First-principles data

formula & space group & system & method & remark & result \\
\hline
TiPdPb(111) surface & P$\bar{4}$ & - & r2SCAN & may be polar & E$_{surf}$ 1.34 J m-2 \\
CuPdO$_{2}$ & I4$_{1}$22 & temperature: 400 & r2SCAN+U & - & relative weight of four-phonon processes in the scattering of heat-conducting phonons at 400 K (r2SCAN+U Boltzmann transport) 13.8 %; Λ$_{50}$ (r2SCAN+U phonon BTE, 400 K) 113.6 nm \\
NaTaO2 & P63/mmc & - & r2SCAN & - & bulk modulus B 171 GPa \\
Ba$_{3}$ZrS$_{5}$ & P4/mmm & - & r2SCAN+rVV10 & - & bulk modulus B 57 GPa \\
TaSbO$_{5}$ & Cc & - & HSE06 & - & total magnetic moment per atom 0.00 μB/atom \\
Zr$_{2}$Ti$_{2}$Nb$_{5}$Pb & P4/mmm & - & PBEsol & - & D$_{calc}$ 8.40 g cm⁻³; DOS(E$_{F}$) 1.13 per eV per atom \\
SrNb3O8 & Amm2 & - & r2SCAN & - & formation enthalpy -2.98 eV/atom \\
BaPtH3 & C2/c & - & an optimally tuned hybrid with spin-orbit coupling & - & computed band gap E$_{g}$ 2.04 eV \\
MgNiO$_{2}$(110) surface & P4/mmm & - & r2SCAN & - & E$_{vac}$ − E$_{VBM}$ 4.57 eV \\
Hf$_{3}$RuOs$_{2}$ & P4/mmm & - & phonons alone in r2SCAN, at 300 K & - & electron MFP at 300 K from r²SCAN 63.6 nm \\
In$_{2}$AlP$_{3}$ & P3m1 & - & r2SCANh & - & volume 23.8 Å³ per atom \\
FeCoNiSi$_{2}$P$_{4}$ & P$\bar{1}$ & - & r2SCAN & the magnetic order is undecided & largest local moment 0.22 μB; magnetization 0.00 T; absolute spin polarisation at the Fermi level 0.00 %; energy of the lowest non-ferromagnetic order relative to the ferromagnetic state -1.2 meV per magnetic atom \\
NaGa$_{3}$N$_{3}$H & Cmc2$_{1}$ & - & HSE06 & - & computed band gap E$_{g}$ 3.58 eV \\
Y15Bi4Mg5AsSe15 & Pmm2 & - & r2SCAN+rVV10 & - & rigidity modulus 40 GPa; elastic modulus (E) 102 GPa \\
NiSnO3 & R-3 & - & HSE06 & - & HSE06 Raman shift of the most intense line 649 cm^-1; HSE06 Raman efficiency of the most intense line above 50 cm⁻¹ 288.5 10⁻⁹ per cm and steradian; HSE06-calculated total Raman efficiency S$_{tot}$ for shifts above 50 cm⁻¹ without LO lines 402.7 10⁻⁹ per cm and steradian; fraction of the total integrated Raman intensity in the strongest peak (HSE06) 72 %; HSE06 maximum zone-center phonon frequency without the non-analytical term correction 649 cm^-1 \\
LaMg3Sb5Se6S6 & Cm & - & r2SCAN & - & computed band gap E$_{g}$ 1.76 eV \\